Computed values

Compound & Symmetry & Theory & Energy of mixing from Ba3In2As4 and Ba3In2P4 in the C2/m structure [meV/atom] \\
\hline
Ba$_3$In$_2$As$_2$P$_2$ & Cm, No. 8 & DFT-PBEsol & 3.050 \\